Calculations on a crystalline hafnium nitride/amorphous hafnium silicate gate stack, interfacial oxygen 2 nm⁻² with r2SCAN with HSE06 band edges (remark: a learned potential made the glass; doubtful) yield a barrier height Φ_Bp of 4.481 eV.